Computed values

DFT (PBEsol) gives chlorine atom replacing aluminum at the Σ3 [1-10](111) symmetric tilt grain boundary in RhAl of CsCl type (1 solute atom per 0.61 nm²) (remark: not checked against measurements) a minimum segregation energy over all sites, relative to a substitutional site in bulk RhAl (negative if bound) of -1.19 eV.